gallium aluminum phosphide GaAl3P4 (P-43m), Cd_{Ga}, alloy with ordered site occupancies
functional: DFT (r2SCAN)
nearest-neighbour Cd–P distance, charge state +1: 2.51 Å
off-center displacement of Cd (charge state +1): 0.05 Å
nearest-neighbour Cd–P distance, charge state 0: 2.51 Å
off-center displacement of Cd (charge state 0): 0.04 Å
nearest-neighbour Cd–P distance, charge state -1: 2.53 Å
off-center displacement of Cd (charge state -1): 0.00 Å